Computed values

r²SCAN+rVV10 predicts that the band of the O-H stretch of hydrogen-bonded OH bonded to Si (one mode per cell) at the reacting site before the step Zr-O-H* + Hf(NMe2)4 → Zr-O-Hf(NMe2)3* + HNMe2 (earlier: ZrCl4 binds at O-H and loses Cl as HCl, then H2O replaces the grafted group's Cl with OH, releasing HCl (three times)) on (101) surface of α-cristobalite SiO₂ with 4.9 Q³ silanols/nm² (simulation cell of 1.6 nm²) has a bond length averaged over the stretching bonds of 0.981 Å, a bond-projected interatomic force constant in Cartesian coordinates of 40.1 eV/Å² and a H···O H-bond distance of 1.78 Å.